Crystal  Case  Theory  Remark  ¹⁷O quadrupolar coupling constant C_Q [MHz]
amorphous InGaZnO4  O atom (bonded to 1 In and 2 Ga; 2.32 Å from the defect) at interstitial H (charge +1; as a hydroxyl; nearest metals Zn at 2.5 Å, Ga at 2.5 Å, In at 2.6 Å, In at 3.4 Å and In at 3.4 Å)  HSE06 on r2SCAN geometries  such values missed their lab check; a learned potential made the glass  6.71